Simulation summary

With r2SCAN on HSE06 geometries, we obtain for a nearest-neighbor F_O–N_O pair in baddeleyite (ZrO₂) (charge -1, spin 1/2, on the O site with 4 Zr at a mean 2.21 Å and the O site with 3 Zr at a mean 2.09 Å, about C1 symmetry, nucleus: Zr with 7 O at 2.08 to 2.26 Å, 3.24 Å from the atom with the most spin) (remark: not checked against measurements) an e²qQ/h (⁹¹Zr) of -14.9 MHz.